indium zinc oxide (amorphous, 1 In per 1 Zn), Zn atom (neighbours O at 1.87, 1.93 and 2.15 Å; H at 1.54 Å; nearest metal Zn at 2.83 Å; 1.54 Å from the defect) at an O vacancy with one H 3.6 Å away (charge -1; as H on metal; the missing O was bonded to 1 In and 3 Zn; the metals nearest to the vacant site are In at 2.0 Å, Zn at 2.1 Å, In at 2.4 Å, In at 2.6 Å and Zn at 3.1 Å)
functional: r2SCAN
remark: such values missed their lab check; a learned potential made the glass; it may ionize in a larger cell; metals trap two of the electrons, and in HSE06 such forms are almost never as stable as charge +1
zinc-67 quadrupolar coupling C_Q: 36.6 MHz
η (EFG): 0.60